Simulation summary

formula	case	method	remark	result
N-doped amorphous In-Ga-O (one N_O, In:Ga = 1:1)	at an O site originally bonded to Ga at 1.85 Å, Ga at 1.88 Å, Ga at 2.04 Å	DD-PBE0	a learned potential made the glass; not checked against measurements, and a related check on crystals missed; one site in one model	(+/−) level's depth below the conduction band minimum 0.85 eV; (+/−) level relative to the valence band maximum 2.86 eV
interstitial O in amorphous In-Ga-Zn oxide (In:Ga:Zn = 1:1:2)	at a site where it rests at charge 0 as a peroxide ion, with O bonded to Zn at 1.98 Å, In at 2.30 Å, In at 2.33 Å, and O bonded to Zn at 2.05 Å, Zn at 2.30 Å	DFT (r2SCAN)	a learned potential made the glass; not checked against measurements, and a related check on crystals missed; the RPA puts such levels lower in energy; one site in one model	(0/2−) level's depth below the conduction band minimum 1.14 eV
amorphous Ga2O3 with one O atom replaced by F	at an O site originally bonded to Ga at 1.85 Å, Ga at 1.85 Å, Ga at 1.96 Å	HSE06 (relaxed in HSE06)	a learned potential made the glass; not checked against measurements; one site in one model; the ion has left its site, so it's more like an interstitial near a neutral vacancy	(+/−) level's depth below the conduction band minimum 0.10 eV
interstitial O2 in an amorphous In–Ga–Zn oxide with atomic ratio In:Ga:Zn = 3:1:2	at a site beside a void where it rests at charge 0 as a triplet O2 molecule, with O bonded to no metal, and O bonded to no metal	hybrid DFT (HSE06)	a learned potential made the glass; not checked against measurements, and a related check on crystals missed; one site in one model; includes a lasting rearrangement of the glass	(0/2−) level's depth below the conduction band minimum 0.23 eV; (−/2−) level's depth below the conduction band minimum 0.55 eV